DFT results

1. AuGa(100) surface (Pnma), film thickness 15.5 Å: PBEsol (remark: doubtful: it includes the strain energy of another functional's geometry) surface energy 1.06 J/m2
2. carobbiite (KF), (110) slab, film thickness 16.9 Å: PBE+D3(BJ) (remark: doubtful: it includes the strain energy of another functional's geometry) surface energy 0.57 J/m2